Simulation summary

r²SCAN gives BP [F-43m] ((111)[1-10] shear loading, all other σ_ij = 0) an E_strain at shear strain γ = 21% of 231.8 meV/atom, an E_strain at shear strain γ = 24.5% of 303.3 meV/atom, an E_strain at shear strain γ = 28% of 379.4 meV/atom, an E_strain at shear strain γ = 31.5% of 456.5 meV/atom, an E_strain at shear strain γ = 35% of 534.7 meV/atom and an E_strain at shear strain γ = 38.5% of 603.9 meV/atom.